amorphous phase of HfSiO4, reaction Si-O + H2S → Si-SH + H-O of one molecule with one Si-O bond, one scissile bond of 1.6 Å selected for a low-lying transition state, with 4 O around the target Si and 2 Si around the leaving O, whose other bond is at 130° to it / PBE0-D3(BJ) on r2SCAN+rVV10 geometries (remark: the same calculation in r2SCAN+rVV10 missed its lab check on reaction energies; a learned potential made the glass; the search is unsure in glasses with a metal; the molecule splits at another bond first; the attacked bond doesn't fully break) / energy change on reaction, starting from the free gas and the gas-free glass (negative when favoured) -0.40 eV
clean silver (111) surface, ordered monolayer of the carboxylic acid C13H23F3O2 (R-COOH → RCOO* + ½ H2, R = 12,12,12-trifluorododecyl), coverage 3.47 molecules nm⁻², 1 per surface cell / optB88-vdW on rev-vdW-DF2 geometries (remark: this kind of calculation missed its lab check; such changes were mostly too negative; noisy by about 0.05 eV) / coating-induced work function change 0.48 eV
prereaction complex for the ligand exchange Ta(CH3)3Cl2(g) + SiH3N(CH3)2(g) → Ta(N(CH3)2)(CH3)3Cl(g) + SiH3Cl(g), spin-zero state / PBE0-D3(BJ)//ωB97X-D3(BJ) (remark: not checked against measurements) / H_rel (298 K, separated reactants as zero) -10.9 kJ/mol
amorphous indium-gallium oxide (1:2 In:Ga), Ga atom (with a share of the trapped electrons; neighbours O at 1.89, 1.93 and 1.95 Å; nearest metal In at 2.71 Å; 1.59 Å from the defect) at an O vacancy (charge 0; the missing O was bonded to 1 In and 2 Ga; nearest metals Ga at 1.6 Å, In at 1.7 Å, Ga at 1.9 Å, Ga at 3.0 Å and Ga at 3.4 Å) / HSE06 ΔSCF on r2SCAN geometries (remark: not checked against measurements; a learned potential made the glass) / Ga 2p binding energy relative to the average for gallium in the defect-free film -0.42 eV
amorphous multicomponent oxide with In, Ga and Zn cations in a mole ratio of 1:3:6, O atom (neighbours Ga at 1.90 Å (which has 4 O), Zn at 1.97 Å (4 O), Zn at 2.02 Å (4 O), Zn at 2.09 Å (4 O); 1.88 Å from the defect) at an O vacancy (charge +2; the missing O was bonded to 1 Ga and 2 Zn; nearest metals Zn at 1.8 Å, Ga at 2.4 Å, Zn at 2.5 Å, Zn at 2.7 Å and Ga at 2.8 Å), broadening of 1 eV, energy axis shifted so the ZnO peak matches experiment / LAK with a full core hole on r2SCAN geometries (remark: not checked against measurements; a learned potential made the glass; includes a lasting rearrangement of the glass) / cross section at the 1st of 3 maxima in the O K-edge NEXAFS spectrum 1.26 Mb / O K-edge XAS peak cross-section (peak 2 of 3) 0.65 Mb / O K-edge XAS peak height (absolute cross section, 3rd of 3 peaks) 0.34 Mb
amorphous indium-zinc oxide (1:5 In:Zn), O atom (bonded to 4 Zn; 3.31 Å from the defect) at an O vacancy (charge 0; the missing O was bonded to 1 In and 3 Zn; nearest metals Zn at 1.5 Å, Zn at 2.0 Å, Zn at 2.4 Å, In at 2.5 Å and Zn at 3.1 Å) / HSE06 on r2SCAN geometries (remark: such values missed their lab check; a learned potential made the glass) / ¹⁷O quadrupolar coupling constant C_Q 2.76 MHz
Br at the Σ5 (210)[001] symmetric tilt grain boundary in bcc Mo, one solute atom per 0.89 nm² / r2SCAN (remark: this method missed its lab check) / segregation energy at the most stable site, relative to a substitutional site in bulk Mo (negative = favorable segregation) -2.13 eV
amorphous In-Ga-Zn oxide (In:Ga:Zn = 2:3:1), Ga atom (bonded to 4 O at 1.81 to 1.86 Å), defect-free, quenched sample 6 / r2SCAN (remark: such values missed their lab check; a learned potential made the glass) / ⁷¹Ga quadrupolar coupling constant C_Q -11.1 MHz / asymmetry parameter of the nuclear quadrupole interaction 0.22
diffusion of the pair of substitutional B and a vacancy on Si sites along the (101) twin boundary in C54 TiSi2, with a the shortest axis and c the longest / PBEsol (remark: not checked against measurements) / ΔE_seg (reference: same defect in bulk TiSi2, negative = segregation favored) -1.58 eV
the reaction CH3CH2I* → CH2CH2I* + H* on Ru(0001) precovered with 1.9 (MeCp) per nm², 1.59 nm² cell / rev-vdW-DF2 (remark: the saddle is mainly another motion than the bond's breaking; further bonds break past the saddle) / TS C···H distance (bond cleavage) 1.15 angstrom / rigid-slab imaginary frequency at the first-order saddle point, given as a positive number 75 cm-1 / net atomic Bader charges summed over the adsorbate in the transition state -0.11 e / zero-point energy correction to the forward activation energy -0.08 eV
vacant O site in amorphous In–Zn oxide (In:Zn = 5:1), N = 174 atoms, sample 7 / HSE06 + transition-state theory with r2SCAN prefactors (remark: a learned potential made the glass; not checked against measurements; corrected for the glass's own relaxation) / base-10 logarithm of the defect diffusivity in cm²/s at 100 °C in the +2 charge state -13.3 / base-10 logarithm of the defect diffusivity in cm²/s at 200 °C in the +2 charge state -10.7
MoP (P-6m2), Ni migration by the vacancy mechanism, on P's site, paired with a vacancy of P / optB86b-vdW on r2SCAN geometries (remark: not checked against measurements) / Eb(solute–vacancy), with Eb > 0 for attraction -0.02 eV
hydroxylated wurtzite ZnO(0001), with 5.6 bridging OH per nm², surface Zn atom (bonded to 4 O; 1.3 Å below the adsorbate-free surface's top heavy atom; one of 3 alike) beside reacted AlEt3 (split into C4H10Al (on O) and C2H5 (on Zn)), coverage 0.92 per nm² / r2SCAN ΔSCF on r2SCAN+rVV10 geometries (remark: its lab check passed, but had no case like this; the slab has an unscreened polarization field; the slab's own field lowers the top's lines by roughly 0.2 eV against the substrate's; its calibration, in a metal, may not carry over; other products may be lower) / Zn 2p3/2 BE (vs. E_vac of the adsorbate-free surface, one-point calibration to experiment) 1024.45 eV
third intermediate in the aqueous cleavage of the Si-H bond of SiF3-H by NH2O⁻, 3 further explicit waters, etchant at 1 mol/L, associative path; at this point: adduct / ωB97M-V/SMD//B3LYP-D4 / Si-H Wiberg bond order (bond to the leaving group) 0.76 / IAO atomic charge at the Si centre 1.68 e / IAO partial charge of the leaving hydrogen atom -0.32 e
Si, germanium-sulfur pair (Ge(Si)–S(Si)), q = +1, S = 1/2, approximately C_3v symmetry / r2SCAN on HSE06 geometries / summed spin population Σρ(Ge) 0.34 electrons / summed spin population Σρ(S) 0.05 electrons / summed spin population Σρ(Si) 0.61 electrons
gaseous HfCp(NH2)2, name: diamido(cyclopentadienyl)hafnium / G0W0@ωB97X-D3(BJ)//ωB97X-D3(BJ) (remark: not checked against measurements) / EB of occupied level 13 (numbered from the HOMO, degenerate levels grouped) 25.1 eV / EB of occupied level 14 (numbered from the HOMO, degenerate levels grouped) 26.9 eV / EB of occupied level 15 (numbered from the HOMO, degenerate levels grouped) 39.0 eV / EB of occupied level 16 (numbered from the HOMO, degenerate levels grouped) 39.4 eV